Computed values

Crystal  Space group  Case  Functional  Poisson's ratio (Hill average)  Longitudinal speed of sound in a polycrystal [km/s]  Transverse speed of sound in a polycrystal [km/s]  Elastic Debye temperature [K]
cubic Rb₂NaInF₆  Fm3̄m  on the lattice of Cs2NaInF6  GGA-PBEsol  0.245  3.547  2.061  262.5